Calculated properties

crystal & symmetry & system & method & remark & smallest-magnitude principal value of the ¹⁷O hyperfine tensor [MHz] & ¹⁷O principal hyperfine coupling constant (middle by magnitude) [MHz] & ¹⁷O HFC principal value A$_{ii}$ (greatest in magnitude) [MHz] & core-polarization contribution to the ¹⁷O isotropic hyperfine coupling constant [MHz] \\
\hline
HfO2 & Pca21 & La on Hf's site next to Ta on Hf's site, charge +1, spin 1/2, about C1 symmetry, nucleus: O with 1 O at 2.07 Å, 2 Hf at 2.08 to 2.09 Å and 1 La at 2.31 Å, with the most spin & HSE06 & a lower, rearranged state exists; the electron may be partly the host's own & 25.5 & 26.5 & -231 & 73.6 \\